Calculated properties

Task: estimate the RPBE//rev-vdW-DF2 result for the reaction Mo(CO)6* + O* → Mo(CO)5* + CO2* on Mo(110) precovered with 9.1 O per nm² (1.75 nm² cell) (remark: the barrier may be too high, as the path starts above the reactants' lowest state; the saddle has no imaginary mode on a rigid slab).
Answer: E_act vs. separately adsorbed reactants 2.69 eV

Q: What does r²SCAN+rVV10//rev-vdW-DF2 give for the elementary step CH3C(C)CHC(CH)CH3* + O* → CH3C(CH)CHC(C)CH2* + OH* on Ru(10-15) (remark: the same calculation in rev-vdW-DF2 missed its lab check)?
A: The E_act vs. separately adsorbed reactants is 1.46 eV.

Q: What does rev-vdW-DF2 give for the elementary step cyclo[CCH(O)CH2CH2CCHCH2CH]* + O* -> cyclo[CCH(O)CH2CH2CCHCHCH]* + OH* on the Rh(111) surface (remark: this method missed its lab check)?
A: The E_act vs. separately adsorbed reactants is 1.33 eV.